DFT results

Ge₄Se₃S (P-1), Liᵢ center, alloy with ordered site occupancies / HSE / distance from the Li atom to its nearest neighbour, S (charge +1): 2.33 Å